First-principles data

DMAC (AlMe2Cl) on bare InAs(110), molecular adsorption, coverage 0.64 nm⁻² by rev-vdW-DF2//r2SCAN+rVV10 (remark: the same calculation in r2SCAN+rVV10 missed its lab check; counts from the monomer, though the vapour can be largely dimers) -> adsorption energy E_ads (negative = exothermic) -1.36 eV
a-Ga-Zn-O (cation ratio Ga:Zn = 5:1), O atom (bonded to 3 Ga; 3.48 Å from the defect) at an O vacancy (charge +2; the missing O was bonded to 1 Ga and 2 Zn; nearest metals Ga at 2.3 Å, Zn at 2.9 Å, Ga at 2.9 Å, Zn at 2.9 Å and Ga at 3.3 Å) by DFT-r2SCAN (remark: such values missed their lab check; a learned potential made the glass) -> electric quadrupole coupling constant C_Q of the O-17 nucleus 5.48 MHz, EFG asymmetry parameter η 0.89
gas-phase reaction Te(OtBu)2 → Te(OtBu) + OtBu by ωB97M(2)//PBE0-D3(BJ) (remark: not checked against measurements) -> bond dissociation enthalpy at 298 K 251.1 kJ/mol
C1 In1 Ti2 (P6₃/mmc), geometry optimized at the r²SCAN level by HSE06 + Boltzmann transport with a constant mean free path (remark: the same calculation in r2SCAN missed its lab check; the mean Hall coefficient's sign depends on the scattering that is assumed; so anisotropic that a polycrystal's value can lie far from the mean) -> apparent carrier density 1/(e·abs(⟨RH⟩)) at 295 K 13.4 ×10²² cm⁻³, 295 K Hall mobility per nm of MFP 0.233 cm²/(V s)
Cu at the Σ9 (221)[1-10] symmetric tilt boundary in face-centred cubic Rh, with 1.15 solute atoms per square nanometre by DFT-PBEsol (remark: the same calculation in r2SCAN missed its lab check) -> segregation energy at the most favorable segregation site, referenced to the lowest-energy bulk Rh site (negative means segregation is favorable) -0.13 eV
dissociation of adsorbed AlHI into adsorbed AlH and I on Cu(111) by harmonic transition-state theory on RPBE//rev-vdW-DF2 (remark: an adsorbate has partly split) -> log10(k1/s⁻¹), forward step, T = 200 °C 12.0, log10(k1/s⁻¹), forward step, T = 300 °C 12.1, log10(k1/s⁻¹), forward step, T = 400 °C 12.1
amorphous SiO₂ surface with an OH density of 4.1 nm⁻², reaction O-H* + HfI4 → O-HfI3* + HI at a full inhibitor layer of trimethoxy(propyl)silane (bound by Si(nPr)(OMe)3 + H* → SiC5H13O2* + CH4O; 2.8 per nm²), 1.45 nm² supercell, gas pressure 10 Pa by transition-state theory on optB88-vdW//r2SCAN+rVV10 (remark: not checked against measurements; one patch of a glass that a learned potential made; the slab has a lower form; with estimated vibrations) -> base-10 logarithm of the per-site net rate in s⁻¹ at 150 °C, assuming no competing reactions -15.8, base-10 logarithm of the per-site net rate in s⁻¹ at 250 °C, assuming no competing reactions -13.0, base-10 logarithm of the per-site net rate in s⁻¹ at 350 °C, assuming no competing reactions -11.1
e + RhH(PF₃)₄ → PF₃ + RhH(PF₃)₃+ + 2e (dissociative ionization, gas phase) by r2SCAN-D4//ωB97X-D3(BJ) (remark: not checked against measurements) -> 0 K thermochemical limit for the reaction 9.84 eV
Ga1 In1 O4 Zn1 (P2/m), oxygen self-interstitial (Oᵢ), Ga and Zn ordered in rows, charge +1, spin 1/2, about Cs symmetry, nucleus: O with 1 O at 1.31 Å and 2 In at 2.27 Å, part of the defect, 1.31 Å from the atom with the most spin by DFT-HSE06 (remark: the state is in doubt) -> isotropic hyperfine interaction with the oxygen-17 nucleus -34.3 MHz, A_dip(¹⁷O) (A∥ = A_iso + 2A_dip) -77.0 MHz, ¹⁷O quadrupole coupling constant 16.0 MHz, EFG asymmetry parameter η 0.76, net unpaired spin inside the atomic Voronoi polyhedron 0.424 electrons, site-projected net spin of s character (PAW sphere) 0.007 electrons
uncovered (110) face of molybdenum, Si atom (in C3H9Si; bonded to 3 C, and to 3 Mo of the surface) of reacted SiMe3Cl (split into C3H9Si (on Mo) and Cl (on Mo)), areal coverage of 0.89 per square nanometer by r2SCAN ΔSCF on r2SCAN+rVV10 geometries (remark: its lab check passed, but had no case like this; other products may be lower) -> BE(Si 2p3/2) relative to the Fermi edge with single-line experimental calibration 99.81 eV
Nb₂AlC MAX phase (P6₃/mmc) by DFT-PBEsol -> lattice parameter along the a axis 3.0921 angstrom, cell length c 13.845 angstrom [measured: a = 3.1, c = 13.8 Å (MAX phase)]
Ru(CH₃CH)* → Ru* + CH₃CH* on the Ru(0001) surface by harmonic transition-state theory on optB88-vdW//rev-vdW-DF2 (remark: the same calculation in rev-vdW-DF2 missed its lab check on barriers) -> log10(k1/s⁻¹), forward step, T = 200 °C 9.2, log10(k1/s⁻¹), forward step, T = 300 °C 9.8, log10(k1/s⁻¹), forward step, T = 400 °C 10.3, 300 °C reverse rate constant per site at unit coverages, log10(k/s⁻¹) 8.4